Formula & Symmetry & System & Functional & Remark & Result \\
\hline
NaLa2Ta3O11 & Pn-3 & - & DFT-r2SCAN & - & incompressibility 116 GPa \\
Ni-Cu compound Ni$_{7}$Cu & Fm-3m, No. 225 & - & DFT-r2SCAN & - & calculated density 9.29 g/cc; energy relative to competing phases 28 meV per atom; cohesive energy 4.53 eV/atom; total DOS at the Fermi energy 1.11 per eV per atom \\
InNbTe3 & Amm2 & - & r2SCAN+rVV10 & - & enthalpy of formation -0.47 eV/atom \\
AgGaSiO$_{5}$ & C2/c, No. 15 & - & DFT-r2SCAN & - & enthalpy of formation -1.79 eV/atom \\
AsTeBr & F-43m, No. 216 & (2 1 1) face & r2SCAN+rVV10 & may be polar & surface energy per unit area 0.29 J m-2 \\
SbI2Cl & P21 & - & a photovoltaic cell's simulation (drift-diffusion, with HSE06's gap and AMSET on r2SCAN's bands) & - & PCE under a 405 nm laser 43.9 %; fill factor (FF) under a 405 nm laser 75 %; short-circuit responsivity under a 405 nm laser 304 mA/W; open-circuit voltage (V$_{OC}$) at a laser wavelength of 405 nm 1.92 V \\
LiAl(SeO4)2 & C2/m & (001) surface & DFT-r2SCAN & - & surface energy per unit area 0.28 J m-2 \\
Na-Cd-In-Bi compound NaCdInBi$_{2}$ & P2/m, No. 10 & - & r2SCAN+rVV10 & - & mean atomic volume 32.2 A^3/atom \\
K$_{3}$OsNb$_{2}$O$_{6}$(BO$_{3}$)$_{2}$ & Pmm2, No. 25 & - & DFT-r2SCAN & - & shear modulus of elasticity 59 GPa; modulus of elasticity 157 GPa \\
In2SnTe & I-42d & (110) surface & DFT-r2SCAN & - & surface energy per unit area 0.38 J m-2 \\
AlB8 & Pm & - & DFT-r2SCAN & the magnetic order is undecided & net magnetization 0.02 μB per atom \\
neodymium zirconium nitride Nd$_{2}$Zr$_{3}$N$_{3}$ & P2$_{1}$/m, No. 11 & - & DFT-r2SCAN & - & calculated density 7.17 g/cc; energy relative to competing phases 50 meV per atom; total DOS at the Fermi energy 0.49 per eV per atom \\
bismuth tantalum selenide BiTaSe$_{4}$ & P-1, No. 2 & - & r2SCAN+rVV10 & - & calculated density 7.26 g/cc; cohesive energy 4.25 eV/atom \\
CoPd$_{5}$Pb$_{2}$Bi$_{2}$Se$_{4}$ & Cm, No. 8 & - & DFT-r2SCAN & the magnetic order is undecided & net magnetization 0.00 μB per atom \\
ordered Sn$_{0.8}$Si$_{0.2}$ & P4$_{1}$, No. 76 & - & DFT-r2SCAN & - & enthalpy of formation 0.07 eV/atom \\
AgAl3O5 & P-62m & - & DFT-r2SCAN & - & mean atomic volume 10.2 A^3/atom \\
PNF$_{2}$ & Cmc2$_{1}$, No. 36 & - & AFQMC on cohesion (against r2SCAN+rVV10) & - & cohesive energy correction ΔE$_{coh}$ from AFQMC -0.11 eV/atom \\
Mn2Al3 & I4/mmm & double counting: fixed, bands: r2scan, kelvin: 600 & r2SCAN+DMFT at 600 K with a fixed double counting & - & proportion of states on the magnetic ions at the poorer edge of the DMFT band gap, defined as 0 if the gap is absent or set by a broad band 0.00 % \\
BeMnAlBO$_{6}$ & P2$_{1}$/c, No. 14 & - & DFT-HSE06 & - & calculated bandgap energy 3.15 eV \\
Al2Te2S & C2 & - & r2SCAN+rVV10 & - & calculated lowest direct bandgap 1.63 eV \\
ruthenium selenide RuSe$_{2}$ & Pnnm, No. 58 & - & r2SCAN+rVV10 & - & net magnetization 0.00 μB per atom \\
cobalt aluminum silicide Co$_{5}$AlSi$_{2}$ & R-3m, No. 166 & (0001) face & DFT-r2SCAN & - & surface energy per unit area 2.31 J m-2 \\
Nb2FeC & P63/mmc & - & DFT-PBEsol & - & calculated density 8.09 g/cc; energy relative to competing phases 267 meV per atom; total DOS at the Fermi energy 0.74 per eV per atom \\
hafnium titanium oxide HfTi$_{2}$O$_{5}$ & C2/c, No. 15 & - & r2SCAN+U & - & mean atomic volume 11.8 A^3/atom \\